Calculated properties

When MnHg2Ga2 [Fmmm] (-1.2% biaxial strain in the (001) plane) is calculated with DFT (PBE) (remark: not the ground state), the calculated electronic band gap is 0.00 eV.